DFT results

Task: estimate the HSE06 result for C7H8O2S2 (space group P21/c).
Answer: calculated lowest direct bandgap 3.63 eV and calculated E_gap with SO coupling 3.51 eV

Task: estimate the HSE06 result for RbBa2LaTe4 (space group P2/m).
Answer: calculated lowest direct bandgap 1.59 eV, calculated E_gap with SO coupling 1.33 eV and calculated Eg^dir (with SOC) 1.33 eV